amorphous InGaZnO4 (cooled at 3 K/ps), O atom (neighbours Ga at 1.88 Å (which has 4 O), Ga at 2.03 Å (5 O), In at 2.12 Å (5 O); 2.09 Å from the defect) at an O vacancy (charge +2; the missing O was bonded to 1 In, 1 Ga and 2 Zn; nearest metals Ga at 1.9 Å, In at 2.1 Å, Zn at 2.5 Å, Zn at 2.5 Å and In at 3.7 Å), 1 eV broadening, energy scale calibrated to ZnO's measured peak
functional: r2SCAN with a full core hole
remark: not checked against measurements; a learned potential made the glass
O K-edge XAS peak cross-section (1st of 2 peaks): 1.29 Mb
maximum cross-section σ$_{max}$ of O K-edge absorption peak 2 of 2: 0.58 Mb